r2SCAN+D4 run on beta-Ag2Te in P21/c, (010) surface, 8.8 Å film finished: electron affinity (EA) = 4.72 eV
PBEsol run on NiO (nickel oxide) in No. 166, gold at the nickel position (Au_Ni), 1 in every 14 substituted finished: total spin moment m_s of the cell = 1.002 μ_B, largest on-site spin moment = 1.272 μ_B
PBEsol run on InGaAlN₃ in No. 8, (0 1 0)-oriented surface, t_film = 4.9 Å finished: specific surface energy = 1.88 J/m2
r²SCAN run on ZrTiN in No. 31, (1 0 0)-oriented surface, t_film = 7.9 Å (remark: doubtful: it includes the strain energy of another functional's geometry) finished: specific surface energy = 2.39 J/m2